Within harmonic transition-state theory on r2SCAN+rVV10//rev-vdW-DF2, dissociation of surface-bound cyclo[CH(SiI)CHCHCHCH] into cyclo[CH(Si)CHCHCHCH]* and I* on TaSi2(10-12) terminated by Si (remark: the same calculation in rev-vdW-DF2 missed its lab check on barriers; the surface itself rearranges; the barrier may be too low, as DFT didn't follow the whole path) is found to have a log10 of the backward rate constant in s⁻¹ (300 °C, per site at unit coverages) of 6.0.
Within B2GP-PLYP-D3(BJ)//ωB97X-D3(BJ), the gas-phase dissociation SiMe(OH) → SiMe + OH (remark: not checked against measurements) is found to have a bond dissociation energy at 0 K of 5.20 eV.
A surface Mo atom (bonded to 10 Mo, and to O of the adsorbate; 0.2 Å above the adsorbate-free surface's top heavy atom; one of 3 alike) beside intact adsorbed Hf(OMe)4 on uncovered (110) face of molybdenum (0.89 nm⁻² coverage) was studied in r2SCAN+rVV10, where its shortest bond length Mo-Mo equals 2.68 Å, its longest bond length Mo-Mo equals 3.21 Å and its bond length Mo-O (to the adsorbate) equals 2.14 Å.
orthorhombic GaCa [Cmcm] (r²SCAN geometry, a < c < b setting) was studied in r2SCAN + spin-orbit coupling + Boltzmann transport with a constant mean free path (remark: not checked against measurements; the lattice has imaginary phonons at 295 K in one or more functionals), where its transverse orbital magnetoresistance Δρ/ρ (averaged over three axes, with field times mean free path at 100 T nm) equals 1.1 %, its transverse orbital magnetoresistance Δρ/ρ (averaged over three axes, with field times mean free path at 1000 T nm) equals 29 %, its longitudinal orbital magnetoresistance Δρ/ρ (averaged over three axes, with field times mean free path at 100 T nm) equals 0.19 % and its longitudinal orbital magnetoresistance Δρ/ρ (averaged over three axes, with field times mean free path at 1000 T nm) equals 5.1 %.
A Ga atom (with a share of the trapped electrons; neighbours O at 1.88, 1.97, 1.98 and 1.99 Å; nearest metal Ga at 2.72 Å; 1.74 Å from the defect) at an O vacancy (charge 0; the missing O was bonded to 1 In and 2 Ga; nearest metals Ga at 1.6 Å, Ga at 1.7 Å, In at 2.2 Å, In at 3.3 Å and Ga at 3.5 Å) in In-Ga-O in the amorphous phase (In:Ga at. ratio 1:2) was studied in r2SCAN ΔSCF (remark: not checked against measurements; a learned potential made the glass), where its core-level Ga 2p binding-energy shift (relative to its element's mean in the defect-free film) equals -0.21 eV.
Zn-Si co-doped wurtzite AlN with 16.7% Zn and 16.7% Si on the cation sites ((0001) epitaxial film, +2% biaxial strain, alloy modeled by one Al32Zn8Si8N48 SQS) was studied in PBEsol (remark: not checked against measurements), where its static permittivity perpendicular to c (at fixed strain) equals 9.61 and its static permittivity along c (at fixed strain) equals 10.77.
Within PBE0-D3(BJ), gaseous ZrCl(OH)3 is found to have a Zr-Cl distance (centre to ligand) of 2.382 Å, a Zr-O distance (centre to ligand) of 1.912 Å, an intrinsic atomic orbital charge on the central Zr of 1.61 e and a Bader charge on the central Zr of 2.63 e.
Within r²SCAN, Cl interstitial in amorphous InGaZnO4 (cooling rate 270 K/ps) (charge -1, as a chloride ion, with Cl bonded to Zn at 2.38 Å, Zn at 2.41 Å, In at 2.67 Å) (remark: a learned potential made the glass) is found to have a highest harmonic wavenumber of the defect's atoms, with the host held of 280 cm-1 and a Bader charge of that Cl of -0.66 e.
the gas-phase reaction GaCl2 → GaCl + Cl was studied in PBE0-D3(BJ) (remark: not checked against measurements), where its bond dissociation enthalpy at 298 K equals 205.9 kJ/mol and its reaction entropy at 298 K and 1 bar equals 103 J/(mol K).
Within PBEsol, hydrogen displaced off-center from the aluminum lattice site in tetragonal ZrAl3 [I4/mmm] (Al on 4e sites, Al3Zr prototype (D0_23)) (remark: not checked against measurements) is found to have a formation energy relative to that of H's most stable site (extreme Al-rich limit, where a native defect costs no energy) of 1.68 eV, a formation energy relative to that of H's most stable site (extreme Zr-rich limit, where a native defect costs no energy) of 0.81 eV and a formation energy relative to that of H's most stable site (chemical potentials midway between their two extremes) of 1.25 eV.
Within rev-vdW-DF2, coherently strained Ru on V(100) (remark: the same calculation in r2SCAN+rVV10 missed its lab check on wetting) is found to have an energy per atom to add monolayer 1 from the unstrained bulk metal (negative if it wets) of -0.71 eV, an energy per atom to add monolayer 2 from the unstrained bulk metal of 1.05 eV, an energy per atom to add monolayer 3 from the unstrained bulk metal of 0.20 eV, a change in surface energy from the first monolayer, against the bulk metal of -1.28 J/m², a binding energy per atom of the first monolayer against free atoms (positive if bound) of 7.87 eV and an energy per atom to bury the first monolayer under the substrate's top layer of 0.09 eV.
An O atom (bonded to 2 In and 1 Ga at 1.83 to 2.17 Å) in amorphous InGaZnO_x (In/Ga/Zn molar ratio 3/1/1) (quenched sample no. 4, free of defects) was studied in r²SCAN (remark: such values missed their lab check; a learned potential made the glass), where its quadrupole coupling C_Q of ¹⁷O equals 3.57 MHz and its field-gradient asymmetry η equals 0.36.
Within LAK on r2SCAN geometries, an O atom (neighbours Ga at 1.83 Å (which has 4 O), Ga at 1.92 Å (6 O), Ga at 1.97 Å (5 O); 2.5 Å from the defect) at interstitial H (charge -1; as H on metal; nearest metals Ga at 1.6 Å, Ga at 2.0 Å, Ga at 2.7 Å, Ga at 2.8 Å and Ga at 3.2 Å) in glassy Ga2O3 (remark: such values missed their lab check; a learned potential made the glass; usually not the lowest form at this charge; the sign means little, as η is near 1) is found to have a quadrupole coupling C_Q of ¹⁷O of -2.22 MHz and a field-gradient asymmetry η of 0.98.
Within harmonic transition-state theory on RPBE//rev-vdW-DF2, Al(CH3)* + H* → Al* + CH4* on the Al-terminated Al3Ti(110) surface (remark: a lower path, on which other bonds change too, may exist) is found to have a log10 of the forward rate constant in s⁻¹ (200 °C, per site at unit coverages) of -6.0, a log10 of the forward rate constant in s⁻¹ (300 °C, per site at unit coverages) of -2.7, a log10 of the forward rate constant in s⁻¹ (400 °C, per site at unit coverages) of -0.4 and a log10 of the backward rate constant in s⁻¹ (300 °C, per site at unit coverages) of -5.3.
an N dangling bond with three Ga back bonds close to the interface of HfO2 on (0001) GaN (N-face GaN(000-1)/HfO2, interface no. 2, 1.2 Å on the GaN side) was studied in HSE06 (remark: one site in one model; this method failed its lab check on Si and SiC), where its transition level above valence band of GaN (0/-1) equals 0.71 eV, its transition level below conduction band of GaN (0/-1) equals 2.50 eV, its transition level above valence band of amorphous HfO2 (0/-1) equals 1.39 eV and its transition level below conduction band of amorphous HfO2 (0/-1) equals 4.17 eV.
a regular O atom near the interface of amorphous SiO2 on amorphous InGaZnO4 (model 2) (4.2 Å into the amorphous InGaZnO4 from interface 1, total charge +1, reaction: O-H → H on another O, sought towards the channel's middle) was studied in r2SCAN + harmonic transition-state theory (remark: one path at one site in one model; an end point may not be fully relaxed; more than one step, with one saddle converged; only H's modes are counted; no tunnelling; not checked against measurements), where its kinetic isotope effect on the forward rate, hydrogen over deuterium (at 125 °C) equals 3.9, its kinetic isotope effect on the forward rate, hydrogen over deuterium (at 400 °C) equals 2.4, its kinetic isotope effect on the reverse rate, hydrogen over deuterium (at 125 °C) equals 4.0 and its kinetic isotope effect on the reverse rate, hydrogen over deuterium (at 400 °C) equals 2.4.
The ligand transfer Cl* + Sn(acac)2 → acac* + SnCl(acac), which hands acac to a top Mg atom (originally bonded to 5 Cl) on MgCl2 surface with (10-14) orientation (simulation cell with a 1.56 nm² cross-section parallel to the surface) was studied in transition-state theory on r2SCAN+rVV10 (remark: this method missed its lab check on barriers; a lower path may exist; the products lie above the transition state), where its log10 of the rate constant of crossing the barrier in s⁻¹ (from the adsorbed state, 150 °C) equals 4.3, its log10 of the rate constant of crossing the barrier in s⁻¹ (from the adsorbed state, 250 °C) equals 5.8 and its log10 of the rate constant of crossing the barrier in s⁻¹ (from the adsorbed state, 350 °C) equals 6.9.
Vacancy-mediated migration of Ru in orthorhombic Mo2C [Pbcn] (substituting for Mo, with an Mo vacancy partner, cell setting a < c < b) was studied in RPBE on r2SCAN geometries (remark: the same calculation in r2SCAN missed its lab check; a lower path may be missing), where its activation energy of diffusion at a fixed vacancy concentration equals 2.27 eV.
A Ge-on-Si substitution in β-Si3N4 [P6_3/m] (net magnetization 0 μB (q = 0), 1 μB (q = -1)) was studied in HSE06 (remark: one charge is never the lowest (negative U); such energies were too low in their lab check), where its vertical photoionization energy (electron release from charge -1) equals 1.79 eV and its vertical emission energy if radiative (hole capture at charge -1) equals 3.98 eV.
Within r2SCAN+rVV10, Te-substituted anatase TiO2 (1 Te on Ti sites per 8 formula units) (fully relaxed) (remark: this method missed its lab check; these methods wrongly put other TiO2 phases below rutile) is found to have an energy relative to the rutile phase of 38.4 meV per formula unit.
Within r²SCAN, a dangling bond on a Si atom with two Si-Ge bonds and one Si-O bond near the interface of a HfO2/SiO2 gate stack on Si0.75Ge0.25(001) pseudomorphically strained to Si (0.4 Å into the Si0.75Ge0.25 from interface 4, the lower (001) face of Si0.75Ge0.25 against SiO2, total charge -1, reaction: Si-H + H in a bond of the channel → bare Si + H2) (remark: one path at one site in one model; the bonds that change differ from those named; an end point may not be fully relaxed; the same calculation in HSE06 missed its lab check) is found to have a forward barrier of 1.43 eV.
A Ga atom (neighbours O at 1.82, 1.83, 1.86 and 1.89 Å; nearest metal Ga at 2.90 Å; 4.24 Å from the defect) at an O vacancy holding one H (charge 0; as H on metal; the missing O was bonded to 2 Ga and 1 Zn; nearest metals Ga at 1.7 Å, Ga at 1.8 Å, Zn at 2.4 Å, Ga at 2.9 Å and Ga at 3.1 Å) in Ga-Zn-O in the amorphous phase (Ga:Zn at. ratio 5:1) was studied in r²SCAN (remark: a learned potential made the glass; this form is never the stable one in HSE06), where its net s spin on the atom (in its PAW sphere) equals 0.001 electrons, its net p spin on the atom (in its PAW sphere) equals 0.002 electrons and its net d spin on the atom (in its PAW sphere) equals 0.001 electrons.
Within r²SCAN, cubic AlPt [P2_13] (remark: not checked against measurements) is found to have a bulk ballistic conductance per area at 300 K (along [001]) of 0.202 ×10¹⁵ S/m².
Within CCSD(T)//ωB97X-D3(BJ), the gas-phase dissociation MoCp(CO) → Mo(CO) + Cp (remark: not checked against measurements; some of this molecule's thresholds have a large triples correction; a ground state's spin is unsure) is found to have a bond dissociation energy at 0 K of 4.33 eV.
Within r2SCAN+rVV10, a freestanding (110)-oriented cubic fluorite CeO2 (Fm-3m) film 8 cation layers thick (uncapped, lattice free to relax in plane, pre-relaxation areas) (remark: not checked against measurements) is found to have a mean cation Bader charge in cation layer 1 (counted from the surface, mean of both faces) of 2.31 e, a mean cation Bader charge in cation layer 2 (counted from the surface, mean of both faces) of 2.38 e, a mean cation Bader charge in cation layer 3 (counted from the surface, mean of both faces) of 2.38 e and a mean cation Bader charge in cation layer 4 (counted from the surface, mean of both faces) of 2.38 e.
A Br atom (bonded to Si, and to Ni of the surface) of intact adsorbed SiBr4 on bare NiSi (010) substrate (Pnma axes, b < a, c) (0.89 nm⁻² coverage) was studied in RPBE ΔSCF on r2SCAN+rVV10 geometries (remark: its lab check passed, but had no case like this; the thin slab distorts; the surface is metastable, as it has a lower form; at best metastable, as a reacted form is lower), where its core-level Br 3d5/2 binding energy (from the Fermi level, calibrated to one measured line) equals 70.45 eV.
the gas-phase dissociative ionization e⁻ + HfH(NMe2)3 → Hf(NMe2)3⁺ + H + 2 e⁻ was studied in ωB97M-V//ωB97X-D3(BJ) (remark: not checked against measurements), where its thermochemical threshold energy at 0 K equals 8.87 eV.
Within B3LYP-D4/C-PCM with no outer waters, the [Hf(HPO4)(OH)2(H2O)3] species in an aqueous medium (pentagonal bipyramidal, singlet, ligand bound by 2 phosphoryl O, protonated at phosphoryl O; ligand, in any protonation state: phosphate) is found to have a highest harmonic wavenumber of 3839 cm-1.
Within r2SCAN-D4//ωB97X-D3(BJ), the gas-phase dissociative ionization e⁻ + WSCl → WS⁺ + Cl + 2 e⁻ (remark: not checked against measurements) is found to have a thermochemical threshold energy at 0 K of 12.32 eV.
Within RPBE//r2SCAN+rVV10, the etch step (*O)SiF3 + SF4(g) → *OSF3 + SiF4(g) (SF4 breaking the last Si-O back bond; once the site has reacted with 2 HF) on a-SiO2 surface with OH coverage of 4.1 nm⁻² (Si center with bond distances of 1.56, 1.57 and 1.57 Å to F and 1.60 Å to O before reaction, 1.60 Å bond cleaved, 1.45 nm² simulation cell) (remark: r2SCAN+rVV10 missed its lab check on barriers; a better way to the gas may need less; one patch of a glass that a learned potential made; one site of one small amorphous model; the surface is metastable, as it has a lower form) is found to have an overall barrier (largest rise from any state to a later one, desorption included) of 1.09 eV.
Within r2SCAN+rVV10, a CoAl(001)/BaTiO3(001)/CoAl(001) capacitor (P4mm film, Co-terminated electrodes) under short-circuit boundary conditions (16 cation planes thick, ending in TiO2 below and BaO above, CsCl-type CoAl strained to fit the film, abrupt single-domain model, polarized away from the top interface, at the interface that the polarization points away from) (remark: not checked against measurements) is found to have an areal density of contacts from the film's O to the electrode's Co of 6.4 per nm², a shortest length of contacts from the film's O to the electrode's Co of 1.92 Å, a mean length of contacts from the film's O to the electrode's Co of 1.92 Å, an areal density of contacts from the film's Ba to the electrode's Co of 31.8 per nm², a shortest length of contacts from the film's Ba to the electrode's Co of 2.45 Å and a mean length of contacts from the film's Ba to the electrode's Co of 3.33 Å.
Within CCSD(T)//ωB97X-D3(BJ), the gas-phase dissociative ionization e⁻ + AlCl3(NH3) → AlCl3 + NH3⁺ + 2 e⁻ (remark: not checked against measurements) is found to have a thermochemical threshold energy at 0 K of 11.71 eV.